Compound, Space group, Theory, Result
RuCo2, "C2/m, #12", DFT (PBE), D_calc 10.18 g cm⁻³; average distance from each atom to its closest neighbor 2.517 Å; cell length a 11.08 Å; b-axis lattice constant 2.585 Å; c-axis lattice parameter 5.114 Å; angle between the a and c axes of the conventional cell 102.8 deg
OsAl2, Immm, r2SCAN meta-GGA, D_calc 8.794 g cm⁻³; average distance from each atom to its closest neighbor 2.572 Å; cell length a 3.057 Å; b-axis lattice constant 4.354 Å; c-axis lattice parameter 6.928 Å; mean distance between the aluminum site and the 3 closest atoms 2.577 Å
WReO6, "I4/mmm, #139", DFT (PBEsol), D_calc 7.125 g cm⁻³; average distance from each atom to its closest neighbor 1.884 Å
CdMg2Se3, P-3m1, DFT (PBE), D_calc 5.038 g cm⁻³; average distance from each atom to its closest neighbor 2.780 Å; cell length a 3.953 Å; c-axis lattice parameter 9.690 Å; mean distance between the cadmium site and the 6 closest atoms 2.852 Å
SrZrO2Br2, "P4mm, #99", PBE+D3(BJ), D_calc 5.078 g cm⁻³; average distance from each atom to its closest neighbor 2.493 Å; cell length a 3.768 Å; c-axis lattice parameter 8.536 Å; mean distance between the strontium site and the 4 closest atoms 2.488 Å
InHgS, "P4/mmm, #123", DFT-LDA, D_calc 7.437 g cm⁻³; average distance from each atom to its closest neighbor 2.690 Å; cell length a 3.667 Å; c-axis lattice parameter 5.768 Å; mean distance between the mercury site and the 2 closest atoms 2.593 Å
GeS2O6, "P21/c, #14", r2SCAN meta-GGA, D_calc 3.297 g cm⁻³; average distance from each atom to its closest neighbor 1.586 Å; cell length a 4.907 Å; b-axis lattice constant 6.643 Å; c-axis lattice parameter 8.663 Å; angle between the a and c axes of the conventional cell 123.9 deg
NbRuO4, "Cmmm, #65", DFT (PBE), D_calc 6.233 g cm⁻³; average distance from each atom to its closest neighbor 2.013 Å; cell length a 6.697 Å; b-axis lattice constant 6.734 Å; c-axis lattice parameter 3.048 Å; mean distance between the ruthenium site and the 6 closest atoms 2.036 Å
Li3PSeS3, "Ama2, #40", DFT (PBE), D_calc 2.275 g cm⁻³; average distance from each atom to its closest neighbor 2.234 Å; cell length a 8.024 Å; b-axis lattice constant 8.027 Å; c-axis lattice parameter 10.29 Å
Pt3SSe5, "P3m1, #156", rev-vdW-DF2, D_calc 9.318 g cm⁻³; average distance from each atom to its closest neighbor 2.516 Å; cell length a 3.755 Å; c-axis lattice parameter 14.78 Å; mean distance between the platinum site and the 6 closest atoms 2.519 Å
WHfCAl, "R3m, #160", DFT (PBE), D_calc 11.09 g cm⁻³; average distance from each atom to its closest neighbor 2.331 Å; cell length a 3.138 Å; c-axis lattice parameter 21.14 Å; mean distance between the hafnium site and the 3 closest atoms 2.233 Å
TlCu3HfSe4, "P-43m, #215", DFT (PBEsol), D_calc 6.455 g cm⁻³; average distance from each atom to its closest neighbor 2.539 Å; cell length a 6.116 Å; mean distance between the thallium site and the 4 closest atoms 2.849 Å